First-principles data

r2SCAN gives trigonal RuCrBa₂O₆ (space group P-3m1) a calculated density of 6.69 g/cm^3, an energy relative to competing phases of -24 meV per atom and an E_coh per atom of 5.50 eV per atom.
r2SCAN predicts that rhombohedral Ni₂O₃ (space group R-3c) has a mean atomic volume of 9 Å³ per atom.
r2SCAN gives hexagonal Sn₄GaMn₃Zr₃(10-10) surface (space group P6₃/mmc) a surface energy γ of 1.3 J m-2.
HSE06 predicts that monoclinic FePS₃ (space group C2/m) has a calculated electronic band gap of 2.6 eV.
r²SCAN+rVV10 gives Bi2ZnZrO6 (space group P21/c) a calculated direct gap Eg^dir of 2.62 eV.
r2SCAN predicts that Fe6SiP2 (space group P-6) has a mean atomic volume of 11 Å³ per atom.
r²SCAN+DMFT at 600 K with a fixed double counting, paramagnetic predicts that orthorhombic Mn₃TaTi₂Ge₃ (space group Amm2) (double counting: fixed, bands: r2scan, kelvin: 600) has an Eg (DMFT, paramagnetic) of 0.0 eV, a correlation-induced mass enhancement calculated with DMFT of 1.43, a γ_DMFT per f.u. of 11.6 mJ/(mol K²), a largest long-time local moment (z component, paramagnetic DMFT) of 0.26 μB and a largest single-axis instantaneous local moment from dynamical mean-field theory of 1.84 μB.
r²SCAN+DMFT at 600 K with a fixed double counting, paramagnetic gives tetragonal Mn₂YSi₂C (space group P4/mmm) (double counting: fixed, bands: r2scan, kelvin: 600) an Eg (DMFT, paramagnetic) of 0.0 eV, a long-lived local magnetic moment (DMFT) of 0.55 μB and an instantaneous on-site magnetic moment m_inst (DMFT) of 1.94 μB.
r2SCAN predicts that YNi2 (space group Cmcm) has a calculated density of 7.17 g/cm^3, an energy relative to competing phases of 40 meV per atom, an E_coh per atom of 4.81 eV per atom and a total DOS at the Fermi energy of 0.58 per eV per atom.
r²SCAN+rVV10 predicts that monoclinic MoCdTe₂ (space group Cm) has a mean atomic volume of 30 Å³ per atom.
r²SCAN+rVV10 predicts that KTiTe2 (space group R-3m) has an E_form of -1.0 eV per atom.
r2SCAN gives tetragonal NbZrAcBaON₄ (space group P4mm) an E_form of -1.7 eV per atom.
r²SCAN+U predicts that CsCuF4 (space group C2/c) has an E_form of -2.1 eV per atom.
r2SCAN gives orthorhombic NiCu₂GeS₄ (space group Fmm2) (remark: the magnetic order is undecided) a magnetic moment per atom of 0.0 μ_B/atom.
HSE06 predicts that trigonal Mn₃CuLiSe₄ (space group P3m1) has a calculated electronic band gap of 2.0 eV.
PBEsol gives tetragonal AuRuScLu (space group P4/nmm) a G-modulus of 46 GPa and a modulus of elasticity in tension of 123 GPa.
HSE06 gives Sr4PbO6 (space group R-3c) a calculated direct gap Eg^dir of 3.80 eV and a calculated density of 6.17 g/cm^3.
derived from the RPA on the volume (on r²SCAN's orbitals) predicts that monoclinic Ir₃Co₈FeB₄ (space group Pm) has a ρ_RPA of 11.56 g/cm^3.
r2SCAN predicts that orthorhombic Hf₂PdO₆ (space group P2₁2₁2₁) has a mean atomic volume of 12 Å³ per atom.
r2SCAN predicts that triclinic Al₂P₂O₈ (space group P-1) has a bulk modulus B of 25 GPa. In experiments on Al2P2O8 (phase not stated), the bulk modulus is 36 GPa.
r²SCAN+D4 gives LiGa3GeBiSb (space group P3m1) a G-modulus of 35 GPa and a modulus of elasticity in tension of 86 GPa.
r2SCAN gives trigonal TiBaP₂ (space group P-3m1) an E_form of -1.0 eV per atom.
r²SCAN+U predicts that orthorhombic Sc₂FeMnO₆ (space group Ibca) has a maximum local moment m_max of 3.97 μB, a magnetization of 0.00 T and a lowest energy among non-FM spin configurations, referenced to FM of -13 meV per magnetic atom.
r2SCAN gives monoclinic BeB₄O₈H₂(101) surface (space group P2₁) a surface energy γ of 0.7 J m-2.